Simulation summary

1. SbFe3O6 in R3: PET-OMat-S (machine-learned potential) (remark: without LO-TO splitting) highest zone-center phonon 613 cm⁻¹
2. Cs2CuInCl6 in P-3m1: PBE theoretical band gap 1.09 eV
3. CuBiSe2 in R-3m: r²SCAN volume 22.4 Å³ per atom
4. ZnCdAsCl in P-6m2: SCAN volume 24.5 Å³ per atom